polar o-Hf0.5Zr0.5O2 with 12.5% of the cations replaced by Ti, (111) film at 0% biaxial strain, one quasi-random Hf14Zr14Ti4O64 cell, uniform polarization reversal through the tetragonal structure by HSE06 on r2SCAN+rVV10 geometries (remark: not checked against measurements; the tetragonal structure is distorted) → switching barrier 42.3 meV per formula unit
nickel film growth reaction Ni(CH2CHCH2)2(g) + 12 N2O(g) → Ni(s) + 6 CO2(g) + 5 H2(g) + 12 N2(g) by RPBE//rev-vdW-DF2 (remark: this method missed its lab check, putting depositions too far uphill) → electronic reaction energy -28.71 eV, reaction free energy with each gas at 1 bar (200 °C) -36.48 eV, reaction free energy with each gas at 1 bar (300 °C) -37.82 eV, reaction free energy with each gas at 1 bar (400 °C) -39.19 eV